DFT results

According to r²SCAN on r²SCAN+rVV10 geometries, a C atom (bonded to H, 2 C and Ru, and to Mo of the surface; C-C 1.44 to 1.49 Å, C-Ru 2.18 Å, C-surface Mo 2.46 Å) of intact adsorbed (benzene)(1,3-cyclohexadiene)ruthenium on bare Mo(110) (coverage 0.89 per nm²) (remark: partly dissociated, with a bond stretched by over 18%) has a Bader effective charge of carbon in the ground state of -0.32 e, a q_Bader(C) with the core hole (hole charge included) of -1.22 e and a core-hole-induced increase in the adsorbate's Bader electron count (overestimates CT) of 0.82.
At the r²SCAN on r²SCAN+rVV10 geometries level, a C atom (in a molecule with no bond to the surface; bonded to 3 C and Ru; one of 2 alike) of intact adsorbed Ru(EtCp)2 on a-Si3N4 with 4.3 NH2 sites and 4.3 NH sites per nm² of surface (adsorbate coverage of 0.86 per nm²) (remark: one small patch, and a learned potential made the glass; the surface is metastable, as it has a lower form) shows a Bader effective charge of carbon in the ground state of -0.06 e, a q_Bader(C) with the core hole (hole charge included) of -1.19 e, a core-hole-induced increase in the adsorbate's Bader electron count (overestimates CT) of 0.06 and a range of initial-state C 1s core-level shifts among like atoms (max − min) of 0.06 eV.
At the r²SCAN on r²SCAN+rVV10 geometries level, a C atom (in C2H5Ga; bonded to 2 H, C and Ga) of the adsorbed product of the step O-H* + O-GaEt2* → (O)2GaEt* + C2H6 (earlier: GaEt3 binds at O-H and loses Et as C2H6) on hydroxylated rutile SnO2(110), with 4.7 terminal OH and 4.7 bridging OH per nm² (coverage 0.78 per nm²) (remark: the product may have lower forms) shows a Bader effective charge of carbon in the ground state of -0.25 e, a q_Bader(C) with the core hole (hole charge included) of -1.15 e and a core-hole-induced increase in the adsorbate's Bader electron count (overestimates CT) of 0.24.
According to DFT-r2SCAN, C bound to the N vacancy in niobium nitride NbN (space group P-6m2, #187) (C coordination: 6 Nb + 2 N) has a C Bader charge of -1.60 e and a QTAIM atomic basin volume of C of 10.6 Å3.